Crystal  Symmetry  Case  Functional  Remark  Surface energy [J/m²]
hexagonal KSnSb(11-20) slab  P6_3mc  -  r²SCAN+rVV10  -  0.55
monoclinic ZnXe7I8F56(100) slab  C2/m  -  r²SCAN+rVV10  -  0.22
trigonal Ta4Nb2W3(0001) slab  P-3m1  -  r2SCAN  -  3.10
orthorhombic TbNiGe2(111) slab  Cmcm  nonmagnetic calculation  PBEsol  -  1.34
rhombohedral Fe4CoAl2(0001) slab  R-3m  -  r2SCAN  -  2.09
NaPt2Ga4  Pnma  (201) surface  r2SCAN  -  0.76
Ti6GaGe  P-6m2  (10-10) surface  r2SCAN  -  1.98
geikielite (MgTiO3)  R-3  (01-12) surface plane  r²SCAN+rVV10  -  1.54
CaNi3Al2  P6/mmm  (30-31) surface, no spin  r2SCAN  -  1.67
tetragonal Ti5FeSb2(110) slab  I4/mcm  -  r2SCAN  -  1.20
orthorhombic Cu9Al27SbAs17Se18(001) slab  Pmm2  -  r2SCAN  may be polar  0.54
monoclinic Hg12Cd11BeO24(010) slab  C2/m  -  r2SCAN  perhaps lowered by a distortion  0.60
tetragonal YAgSb2(102) slab  P4/nmm  -  r2SCAN  -  0.70
monoclinic V2Cu(001) slab  P2_1/m  -  r2SCAN  -  2.20
tetragonal AgPS(110) slab  I-4  -  r²SCAN+rVV10  -  0.22
triclinic CaMg15Cd8Te8Se16(-111) slab  P1  -  r2SCAN  -  0.37